DFT results

Compound & Symmetry & Method & Result \\
\hline
Zn2Au2Y & No. 139 & r2SCAN meta-GGA & nearest neighbours (Au–Zn) 2.64 Å; nearest neighbours (Y–Au) 3.08 Å \\
IrCoSc & No. 74 & r2SCAN meta-GGA & nearest neighbours (Co–Co) 2.41 Å; nearest neighbours (Co–Ir) 2.52 Å; nearest neighbours (Sc–Co) 2.85 Å \\
AuCs3Se2 & No. 167 & r2SCAN+rVV10 & nearest neighbours (Au–Se) 2.43 Å; nearest neighbours (Cs–Se) 3.59 Å \\
elpasolite CeNaCs2Br6 & - & r2SCAN+U & nearest neighbours (Na–Br) 2.88 Å; nearest neighbours (Ce–Br) 2.89 Å; nearest neighbours (Cs–Br) 4.08 Å \\
Ti4GaSb & P4/mcc & r2SCAN meta-GGA & nearest neighbours (Ti–Ti) 2.65 Å; nearest neighbours (Ti–Ga) 2.69 Å; nearest neighbours (Sb–Sb) 2.72 Å \\
AlZnAg2 & No. 8 & r2SCAN meta-GGA & nearest neighbours (Ag–Al) 2.77 Å; nearest neighbours (Ag–Zn) 2.77 Å \\
CH5NTeZn & No. 61 & r2SCAN+rVV10 & nearest neighbours (N–H) 1.02 Å; nearest neighbours (H–C) 1.09 Å; nearest neighbours (N–Zn) 2.09 Å; nearest neighbours (Zn–Te) 2.63 Å \\
V3KFr2F12 & No. 148 & r2SCAN+U & nearest neighbours (V–F) 1.88 Å; nearest neighbours (K–F) 2.64 Å; nearest neighbours (Fr–F) 3.05 Å \\
AgAlSiO4 & I-4 & r2SCAN meta-GGA & nearest neighbours (Si–O) 1.63 Å; nearest neighbours (Al–O) 1.75 Å; nearest neighbours (Ag–O) 2.42 Å \\
Sn4La3Sr2 & No. 14 & r2SCAN meta-GGA & nearest neighbours (Sn–Sn) 3.03 Å; nearest neighbours (La–Sn) 3.23 Å; nearest neighbours (Sr–Sn) 3.50 Å \\
Zr3TiCo8 & R3m & r2SCAN meta-GGA & nearest neighbours (Co–Co) 2.42 Å; nearest neighbours (Zr–Co) 2.79 Å; nearest neighbours (Ti–Co) 2.80 Å \\
Sc4C2PH & No. 63 & r2SCAN meta-GGA & nearest neighbours (Sc–H) 2.01 Å; nearest neighbours (Sc–C) 2.25 Å; nearest neighbours (Sc–P) 2.62 Å \\
GaTl2NaF6 & No. 225 & r2SCAN meta-GGA & nearest neighbours (Ga–F) 1.90 Å; nearest neighbours (Na–F) 2.30 Å; nearest neighbours (Tl–F) 2.98 Å \\
IrRuZrMg & No. 216 & r2SCAN meta-GGA & nearest neighbours (Mg–Ir) 2.76 Å; nearest neighbours (Mg–Ru) 2.76 Å; nearest neighbours (Zr–Ru) 2.76 Å \\
CoLiNa3TeO6 & No. 5 & r2SCAN+U & nearest neighbours (Te–O) 1.94 Å; nearest neighbours (Co–O) 2.13 Å; nearest neighbours (Li–O) 2.17 Å; nearest neighbours (Na–O) 2.29 Å \\
Ni10SrP6 & No. 62 & r2SCAN meta-GGA & nearest neighbours (Ni–P) 2.16 Å; nearest neighbours (Sr–P) 3.15 Å \\
Ni3Y2Ge & No. 166 & r2SCAN meta-GGA & nearest neighbours (Ni–Ge) 2.53 Å; nearest neighbours (Y–Ni) 2.98 Å \\
CuCo2Y3 & No. 123 & r2SCAN meta-GGA & nearest neighbours (Y–Co) 2.91 Å; nearest neighbours (Y–Cu) 3.01 Å \\
SnSc3K3Se8 & No. 166 & r2SCAN+rVV10 & nearest neighbours (Sc–Se) 2.72 Å; nearest neighbours (Sn–Se) 2.73 Å; nearest neighbours (K–Se) 3.25 Å \\
ZnRhTi6 & No. 200 & r2SCAN meta-GGA & nearest neighbours (Ti–Ti) 2.51 Å; nearest neighbours (Ti–Zn) 2.81 Å; nearest neighbours (Ti–Rh) 2.82 Å \\
HgAg2CsF8 & No. 2 & r2SCAN meta-GGA & nearest neighbours (Ag–F) 1.96 Å; nearest neighbours (Hg–F) 2.27 Å; nearest neighbours (Cs–F) 2.89 Å \\
CuNiNb & No. 191 & r2SCAN meta-GGA & nearest neighbours (Cu–Cu) 2.41 Å; nearest neighbours (Ni–Ni) 2.41 Å; nearest neighbours (Nb–Nb) 2.49 Å \\
AgCaBa & No. 14 & r2SCAN meta-GGA & nearest neighbours (Ag–Ag) 3.11 Å; nearest neighbours (Ca–Ag) 3.15 Å; nearest neighbours (Ba–Ag) 3.39 Å \\
TiMnBi2O6 & No. 6 & r2SCAN+U & nearest neighbours (Ti–O) 1.77 Å; nearest neighbours (Mn–O) 1.99 Å; nearest neighbours (Bi–O) 2.13 Å \\